Simulation summary

Compound, Symmetry, Case, Theory, Remark, CBM depth below vacuum [eV]
trigonal TiLi2N2(11-20) surface, #164, 9.1 Å film, hybrid DFT (HSE06), -, 1.69
MgSO4, I-4, "(100) surface, 10.4 Å film", MS-PBEl, -, 2.64
rhombohedral NiMnF6(11-20) surface, #148, 9.9 Å film, DFT (r2SCAN), -, 8.18
tetragonal Zn2CdO3(100) surface, #119, 5.0 Å film, r²SCAN+D4, -, 4.50
trigonal ordered Cs0.5K0.5CdSb(11-20) surface, #164, 4.8 Å film, DFT (r2SCAN), -, 1.93
orthorhombic Pb2MgSSe2(010) surface, #44, 11.8 Å film, rSCAN, -, 3.23
LaSbO4, I41/a, "(001) surface, 8.7 Å film", optB88-vdW, -, 4.08
tetragonal Cs3H2F(100) surface, #139, 6.5 Å film, DFT (PBEsol), -, 1.06
Bi2In3SbTe9, -, sheet, DFT (PBEsol), doubtful, 4.99
orthorhombic KHS(100) surface, #63, 9.3 Å film, hybrid DFT (HSE06), -, 1.15
monoclinic NiS6F2, #12, "2D form, 2 layers", hybrid DFT (HSE06), "not the ground state; doubtful: the k-points may have missed a band edge, or a crossing of bands", 3.93
monoclinic ordered Mg0.2Cd0.6Hg0.2Te(010) surface, #8, 6.9 Å film, hybrid DFT (HSE06), -, 3.52
tetragonal InCuAg2Se4(100) surface, #121, 3.6 Å film, DFT (r2SCAN), -, 5.67
orthorhombic ordered Cd0.4Zn0.6S0.8Se0.2(010) surface, #44, 7.9 Å film, DFT (PBEsol), -, 4.03
monoclinic V3SrO8(110) surface, #12, 4.7 Å film, DFT (PBEsol), -, 5.48
cubic Na2KP(110) surface, #225, 5.1 Å film, vdW-DF-cx, -, 2.33